Simulation summary

r2SCAN on HSE06 geometries run on hexagonal lanthanum(III) oxide, vacancy on the La sublattice, charge -2, spin 1/2, about Cs symmetry, nucleus: La with 7 O at 2.33 to 2.78 Å, 2.78 Å from the atom with the most spin (remark: this charge is never the stable one; the state is in doubt; the isotropic part lacks core polarization) finished: ¹³⁹La isotropic hyperfine coupling constant = 0.23 MHz, b(¹³⁹La) (A∥ = a_iso + 2b) = 5.29 MHz